Calculated properties

H/Ge(001)-(2×1), H-covered everywhere but the reaction site, reaction SnCl2(g) → SnCl2* (addition to dangling bonds; the Sn atom bridges the two sites) at the two atoms of one dimer (bare Ge and bare Ge), 2.56 nm² slab cell; r²SCAN+rVV10; TS bond distance Sn-Ge, shorter of the two bonds formed in the reaction: 2.78 Å; TS bond distance Sn-Ge, longer of the two bonds formed in the reaction: 3.23 Å; minimum possible magnitude of the imaginary frequency at the saddle point: 40 cm^-1